Simulation summary

[r²SCAN+rVV10] one Zn atom on a free-standing 1H-MoSe2 sheet missing one complete MoSe_6 trigonal prism, adsorbed state, relaxed (remark: this method missed its lab check): absolute out-of-plane displacement from the sheet mid-plane = 0.00 Å
[r²SCAN+rVV10] lone ruthenium (Ru) atom on free-standing monolayer hexagonal BN with a single B vacancy whose 3 surrounding atoms are O-substituted, at the top of the penetration barrier: absolute out-of-plane displacement from the sheet mid-plane = 0.66 Å, Bader partial charge of ruthenium = 0.38 e, Ru magnetic moment (Hirshfeld) = 0.03 μ_B, spin moment of the whole cell (N↑ − N↓) = 0 μ_B, shortest Ru-O distance = 2.03 Å, shortest Ru-B distance = 2.03 Å
[r²SCAN+rVV10] single Cd atom on freestanding graphene with a double vacancy, at the top of the penetration barrier: absolute out-of-plane displacement from the sheet mid-plane = 1.48 Å, Bader partial charge of cadmium = 0.70 e, Cd magnetic moment (Hirshfeld) = 0.26 μ_B, spin moment of the whole cell (N↑ − N↓) = 0 μ_B, shortest Cd-C distance = 2.26 Å, ΔE_def(sheet) = 1.68 eV
[r²SCAN+rVV10] Re adatom on free-standing graphene with a H-passivated six-atom pore (one ring missing), one H on each of the 6 rim atoms, adsorbed state, relaxed (remark: this method missed its lab check): absolute out-of-plane displacement from the sheet mid-plane = 1.76 Å
[r²SCAN+rVV10] Mg adatom on free-standing graphene with a H-passivated six-atom pore (one ring missing), one H on each of the 6 rim atoms, adsorbed state, relaxed (remark: this method missed its lab check): absolute out-of-plane displacement from the sheet mid-plane = 2.86 Å
[r²SCAN+rVV10] K (single atom) / free-standing pristine 1L 1H-MoTe2, at the top of the penetration barrier: absolute out-of-plane displacement from the sheet mid-plane = 1.30 Å, Bader partial charge of potassium = 0.65 e, K magnetic moment (Hirshfeld) = 0.00 μ_B, spin moment of the whole cell (N↑ − N↓) = 1 μ_B, shortest K-Te distance = 2.77 Å, shortest K-Mo distance = 2.91 Å
[r²SCAN+rVV10] single Re adatom on freestanding single-layer h-BN with an N-centred tetravacancy (central N and its three neighbours removed), adsorbed state, relaxed (remark: this method missed its lab check): absolute out-of-plane displacement from the sheet mid-plane = 0.02 Å
[r²SCAN+rVV10] one He atom on free-standing graphene with a Stone-Wales defect, at the transition state for passing through: distance from the centre plane of the sheet = 0.00 Å, lateral distance d_lat to the centre of the defect = 1.63 Å, AIM atomic charge q(He) = -0.07 e, shortest distance between the guest He and the C atoms of the sheet = 1.63 Å, pore expansion ⟨Δr∥⟩ (mean in-plane displacement of the nearest atoms, positive away from the guest) = 0.05 Å, maximum displacement d_max of any atom in the sheet = 0.19 Å
[r²SCAN+rVV10] single Ru atom on free-standing graphene with a mono-H-terminated divacancy (4 rim atoms, one H each), at the preferred binding site (remark: a lower state that displaces an atom of the sheet isn't counted): absolute out-of-plane displacement from the sheet mid-plane = 0.53 Å, Bader partial charge of ruthenium = 0.57 e, Ru magnetic moment (Hirshfeld) = 0.00 μ_B, spin moment of the whole cell (N↑ − N↓) = 0 μ_B, shortest Ru-H distance = 1.73 Å, shortest Ru-C distance = 2.06 Å
[r²SCAN+rVV10] one Li atom on free-standing monolayer graphene with a single C vacancy at 2% biaxial stretching, at the top of the penetration barrier: absolute out-of-plane displacement from the sheet mid-plane = 0.07 Å, Bader partial charge of lithium = 0.83 e, Li magnetic moment (Hirshfeld) = 0.16 μ_B, spin moment of the whole cell (N↑ − N↓) = 3 μ_B, shortest Li-C distance = 1.69 Å, ΔE_def(sheet) = 0.98 eV
[r²SCAN+rVV10] isolated Ni atom on suspended defect-free single-layer 2H-MoS2, strained 6% biaxially in tension, at the top of the penetration barrier: absolute out-of-plane displacement from the sheet mid-plane = 0.00 Å, Bader partial charge of nickel = 0.23 e, Ni magnetic moment (Hirshfeld) = 0.00 μ_B, spin moment of the whole cell (N↑ − N↓) = 0 μ_B, shortest Ni-Mo distance = 2.28 Å, shortest Ni-S distance = 2.47 Å
[r²SCAN+rVV10] lone iridium atom on a free-standing one-layer 1H-WS2 membrane with one vacant S column (two S atoms missing), adsorbed state, relaxed (remark: this method missed its lab check): absolute out-of-plane displacement from the sheet mid-plane = 1.87 Å